- BaZrN<sub>2</sub> in P4/nmm, tetragonal: PBEsol, with HSE06's band energies acoustic phonon contribution to electron resistivity (to the nearest 5%) 10 %, τ<sub>m</sub> (electrons) 16 fs, electron mobility μ<sub>e</sub> along the most favorable axis, from full electron–phonon matrix elements 140 cm² V⁻¹ s⁻¹, magnitude of the Seebeck coefficient at an electron concentration of 10¹⁸ cm⁻³ in that model 420 μV/K, conduction-band density-of-states mass from the HSE06 band structure 0.94 m_0, percentage of hole resistivity due to acoustic phonon scattering (rounded to the nearest 5%) 5 %
- Ba<sub>2</sub>Sc<sub>2</sub>O<sub>5</sub> in Pbam, orthorhombic: PBEsol, with HSE06's band energies acoustic phonon contribution to electron resistivity (to the nearest 5%) 5 %, τ<sub>m</sub> (electrons) 10 fs, electron mobility μ<sub>e</sub> along the most favorable axis, from full electron–phonon matrix elements 22 cm² V⁻¹ s⁻¹, magnitude of the Seebeck coefficient at an electron concentration of 10¹⁸ cm⁻³ in that model 450 μV/K, conduction-band density-of-states mass from the HSE06 band structure 1.10 m_0, μ(m*<sub>DOS</sub>/m<sub>0</sub>)^(3/2) for electrons 18 cm² V⁻¹ s⁻¹
- O3-NaScO<sub>2</sub>: PBEsol, with HSE06's band energies acoustic phonon contribution to electron resistivity (to the nearest 5%) 0.00 %, τ<sub>m</sub> (electrons) 20 fs, electron mobility μ<sub>e</sub> along the most favorable axis, from full electron–phonon matrix elements 38 cm² V⁻¹ s⁻¹, magnitude of the Seebeck coefficient at an electron concentration of 10¹⁸ cm⁻³ in that model 560 μV/K, conduction-band density-of-states mass from the HSE06 band structure 2.48 m_0, ab-plane electron mobility μ<sub>e</sub> for tetragonal, trigonal or hexagonal symmetry 38 cm² V⁻¹ s⁻¹
- BaCdO2 in Pnma: PBEsol, with HSE06's band energies acoustic phonon contribution to electron resistivity (to the nearest 5%) 0.00 %, τ<sub>m</sub> (electrons) 25 fs, electron mobility μ<sub>e</sub> along the most favorable axis, from full electron–phonon matrix elements 130 cm² V⁻¹ s⁻¹, magnitude of the Seebeck coefficient at an electron concentration of 10¹⁸ cm⁻³ in that model 300 μV/K, conduction-band density-of-states mass from the HSE06 band structure 0.33 m_0, μ(m*<sub>DOS</sub>/m<sub>0</sub>)^(3/2) for electrons 25 cm² V⁻¹ s⁻¹
- Al<sub>2</sub>S<sub>3</sub> in R-3c, rhombohedral: PBEsol, with HSE06's band energies acoustic phonon contribution to electron resistivity (to the nearest 5%) 0.00 %, τ<sub>m</sub> (electrons) 38 fs, electron mobility μ<sub>e</sub> along the most favorable axis, from full electron–phonon matrix elements 160 cm² V⁻¹ s⁻¹, magnitude of the Seebeck coefficient at an electron concentration of 10¹⁸ cm⁻³ in that model 400 μV/K, conduction-band density-of-states mass from the HSE06 band structure 0.77 m_0, ab-plane electron mobility μ<sub>e</sub> for tetragonal, trigonal or hexagonal symmetry 130 cm² V⁻¹ s⁻¹
- TbZnPO in P4/nmm, tetragonal: PBEsol, with HSE06's band energies acoustic phonon contribution to electron resistivity (to the nearest 5%) 10 %, τ<sub>m</sub> (electrons) 18 fs, electron mobility μ<sub>e</sub> along the most favorable axis, from full electron–phonon matrix elements 95 cm² V⁻¹ s⁻¹, magnitude of the Seebeck coefficient at an electron concentration of 10¹⁸ cm⁻³ in that model 390 μV/K, conduction-band density-of-states mass from the HSE06 band structure 0.52 m_0, ab-plane electron mobility μ<sub>e</sub> for tetragonal, trigonal or hexagonal symmetry 95 cm² V⁻¹ s⁻¹
- ZnAlAsS in R3m: PBEsol, with HSE06's band energies acoustic phonon contribution to electron resistivity (to the nearest 5%) 5 %, τ<sub>m</sub> (electrons) 71 fs, electron mobility μ<sub>e</sub> along the most favorable axis, from full electron–phonon matrix elements 650 cm² V⁻¹ s⁻¹, magnitude of the Seebeck coefficient at an electron concentration of 10¹⁸ cm⁻³ in that model 240 μV/K, conduction-band density-of-states mass from the HSE06 band structure 0.20 m_0, ab-plane electron mobility μ<sub>e</sub> for tetragonal, trigonal or hexagonal symmetry 560 cm² V⁻¹ s⁻¹
- RbMg<sub>4</sub>As<sub>2</sub>P in P4/mmm, tetragonal: PBEsol, with HSE06's band energies acoustic phonon contribution to electron resistivity (to the nearest 5%) 5 %, τ<sub>m</sub> (electrons) 19 fs, electron mobility μ<sub>e</sub> along the most favorable axis, from full electron–phonon matrix elements 100 cm² V⁻¹ s⁻¹, magnitude of the Seebeck coefficient at an electron concentration of 10¹⁸ cm⁻³ in that model 390 μV/K, conduction-band density-of-states mass from the HSE06 band structure 0.44 m_0, percentage of hole resistivity due to acoustic phonon scattering (rounded to the nearest 5%) 15 %